Q: What does rev-vdW-DF2 give for a bilayer of GaSe-type GaInS2 (S-Ga-In-S from the bottom) on HfSe2 midway between AbC AbbA and AbC BccB stacking (sites lettered from the bottom, anions in capitals, strained to a common lattice) (remark: not checked against measurements; sensitive to the choice of valence shells)?
A: The energy relative to AbC AbbA stacking is 26.18 meV per unit cell and the interlayer spacing between the facing atomic planes is 3.198 Å.